Computed values

gas-phase silylation SiHCl3 + SiHCl3 → Si2Cl6 + H2 by CCSD(T)//ωB97X-D3(BJ) (remark: not checked against measurements) → 298 K activation enthalpy for the singlet channel measured from the separated-reactant asymptote 306.6 kJ mol⁻¹
monoclinic hafnium(IV) oxide (P2<sub>1</sub>/c), O-site Te, O site with Hf coordination number 3 and average bond distance 2.08 Å, supercell moment 0 μB for charge +2, 1 μB for charge +1 by DFT (r2SCAN) (remark: it has rearranged away from the named sites; one charge is never the lowest (negative U); such values missed their lab check) → emission linewidth at 0 K for electron capture by the +2 charge state 0.50 eV
low-density a-InGaZnO<sub>4</sub> (ρ = 4.75 g/cm³), O atom (bonded to 2 In and 1 Ga at 1.82 to 2.22 Å), pristine structure from quench run 4 by LAK on r²SCAN geometries (remark: such values missed their lab check; a learned potential made the glass; the sign means little, as η is near 1) → ¹⁷O quadrupolar coupling constant C_Q -3.17 MHz
O<sub>2</sub>* -> 2 O* on Si-terminated TaSi<sub>2</sub>(10-12) by harmonic transition-state theory on optB88-vdW//rev-vdW-DF2 (remark: the same calculation in rev-vdW-DF2 missed its lab check on barriers; the surface itself rearranges; it probably has a faster way to split; no saddle, as the path falls straight to the products; a reactant or product has no intact minimum) → log10 of the site-normalized backward rate constant in s⁻¹ at unit coverages, 300 °C -30.8
dimerized Si(100)-(2×1) with one terminal Si-F bond per dimer atom, etch step (*Si)2(*SiF)Si• + CH3Cl(g) → (*Si)2(*SiF)SiCl + CH3(g) (the dangling bond taking Cl from CH3Cl), supercell cross-section 1.18 nm² by transition-state theory on HSE06-D3(BJ)//r²SCAN+rVV10 (remark: this method missed its lab check on barriers; semilocal DFT tends to lower or remove radicals' barriers) → log10 of the reaction rate per free site in s⁻¹ from the gas phase at 1 Torr and 25 °C 1.9, log10 of the reaction rate per free site in s⁻¹ from the gas phase at 1 Torr and 250 °C 2.6, log10 of the reaction rate per free site in s⁻¹ from the gas phase at 1 Torr and 600 °C 3.2, log10 of the elementary-step rate constant in s⁻¹ from the adsorbed state at T = 25 °C 6.2, log10 of the elementary-step rate constant in s⁻¹ from the adsorbed state at T = 250 °C 9.1, log10 of the elementary-step rate constant in s⁻¹ from the adsorbed state at T = 600 °C 10.7
CCHCHC(C)CC adsorbed on Ir(211) by rev-vdW-DF2 (remark: this method missed its lab check) → formation energy referenced to gas-phase CH<sub>4</sub> and H<sub>2</sub> 7.93 eV
NH<sub>2</sub>/H-terminated GaN(10-10), with one NH<sub>2</sub> per surface Ga and one H per surface N, reaction N-H* + MoO2Cl2 → N-MoO2Cl* + HCl (first ligand exchange), periodic surface cell, 0.99 nm² by r²SCAN+rVV10 → zero-point energy correction to the activation energy from the adsorbed state -0.05 eV, zero-point energy correction to the transition-state energy relative to the separated reactants -0.05 eV, zero-point vibrational energy (ZPVE) correction to the adsorption energy of the reactant before it reacts 0.00 eV, zero-point energy correction to the reaction energy from the separated reactants to the separated products -0.14 eV
aqueous equilibrium [LaCl(H2O)7]²⁺ + Cl⁻ ⇌ [LaCl2(H2O)7]⁺ by ωB97M-V/C-PCM//B3LYP-D4 with no outer waters (remark: the same calculation in ωB97M-V/SMD missed its lab check) → log₁₀ K<sub>bind</sub> (25 °C) 7.5